Computed values

the lithium niobium oxide LiNbO2 (space group P6_3/mmc) was studied in r2SCAN0, where its computed widest gap near the Fermi level equals 3.280 eV and its computed gap between filled and empty levels equals 3.280 eV.